Simulation summary

| crystal | symmetry | system | method | result |
|---|---|---|---|---|
| La$_4$Ga$_4$SeS | C2/m | - | rev-vdW-DF2 | N(E) within ~0.2 eV of E$_F$ 0.356 states/eV per atom |
| Zr2Fe2Al | Immm | +3% uniaxial strain along [100], other dimensions held | DFT (PBEsol) | N(E) within ~0.2 eV of E$_F$ 0.764 states/eV per atom; E$_{strained}$ − E$_{unstrained}$ 9.307 meV/atom; axial stress under uniaxial loading (tensile positive) 6.178 GPa |
| Ta$_2$Pb | I4/mmm | - | DFT (PBEsol) | N(E) within ~0.2 eV of E$_F$ 0.427 states/eV per atom; mean Fermi speed 5.269 10⁵ m/s |
| Zr$_2$Ir | I4/mcm | - | DFT-LDA | N(E) within ~0.2 eV of E$_F$ 1.109 states/eV per atom |